a Ga dangling bond (backed by two As and one O) near the interface of Al2O3 on cation-terminated In0.5Ga0.5As(001), 0.5 Å into the In0.5Ga0.5As from interface 1, the upper cation-terminated (001) face of In0.5Ga0.5As against Al2O3, total charge 0, reaction: Ga-H + HF → Ga-F + H2 by r2SCAN + harmonic transition-state theory (remark: one path at one site in one model; only H's modes are counted, with one too many at the saddle; no tunnelling; not checked against measurements) => kinetic isotope effect on the forward rate, hydrogen over deuterium (at 125 °C) 1.4, kinetic isotope effect on the forward rate, hydrogen over deuterium (at 400 °C) 1.2, kinetic isotope effect on the reverse rate, hydrogen over deuterium (at 125 °C) 1.0, kinetic isotope effect on the reverse rate, hydrogen over deuterium (at 400 °C) 1.1